| Formula | Space group | Method | Potassium 3p occupation number per atom | Occupied K 3p band centre relative to the VBM [eV] | Bismuth 6s occupation number per atom | Occupied Bi 6s band centre relative to the VBM [eV] | Bismuth 6p occupation number per atom | Actinium 6d occupation number per atom |
|---|---|---|---|---|---|---|---|---|
| K3Ac2BiS6 | #12 | r²SCAN+rVV10 | 6.0 | -12.53 | 2.0 | -9.11 | 2.1 | 1.8 |